orthorhombic Al5Ru3Ti [Imm2] (at a pressure of 2.5 GPa) was studied in DFT (r2SCAN), where its electronic density of states near the Fermi level (within about 0.2 eV) equals 0.395 states/eV per atom.

Within PBEsol+U+D3(BJ)-ATM, Gd6UO12 [R-3] is found to have a maximum site-projected spin moment of 6.826 Bohr magnetons.